Computed values

formula, case, method, remark, result
HCl-induced splitting of Zn(OH)(H2O)2-SeH (ZnSe model cluster) at its Zn–Se bond under aqueous conditions, "pathway with the new ligand coordinating to the metal first, 3 additional explicit waters, preformed etchant complex at 1 mol/L", ωB97M-V/C-PCM//B3LYP-D4, "this method missed its lab check; the metal has fewer neighbors than in many solids, so may react far more easily than its film; the metal may hold too few waters; ωB97M-V's barriers on metals are below measured ones", "free energy of activation ΔG_act (25 °C, max. rise from reactants or any prior minimum) 59.2 kJ mol⁻¹; log10 of the Eyring rate constant per bond (s⁻¹) at 25 °C and 1 M preassociated etchant 2.4"
InAlP2 (P-4m2) containing 1.4×10²¹ Cd atoms/cm³ in place of 12.5% of the Al atoms, "ordered alloy, periodic dopants in charge state q = 0, undoped lattice parameters from r2SCAN, w/o SOC", HSE06 on r2SCAN geometries, this method missed its lab check, hole optical effective mass along c from the rigid bands of the pristine host at equal carrier density 0.690 m0; conductivity effective mass perpendicular to c for the undoped host with rigid bands at the same hole concentration 0.656 m0
reaction HfH(Cp)* → Hf(Cp)* + H* on Hf/N-terminated HfN(100), -, r2SCAN+rVV10//rev-vdW-DF2, the same calculation in rev-vdW-DF2 missed its lab check, activation energy from the adsorbed reactant 1.19 eV
amorphous In-Ga-O with In:Ga = 2:1, "O atom (bonded to 3 In; 2.79 Å from the defect) at interstitial H (charge +1; as a hydroxyl; nearest metals In at 2.6 Å, In at 2.8 Å, In at 2.8 Å, Ga at 3.3 Å and In at 3.6 Å)", r2SCAN meta-GGA, such values missed their lab check; a learned potential made the glass, ¹⁷O quadrupole coupling constant (C_Q) 4.66 MHz; η (EFG) 0.61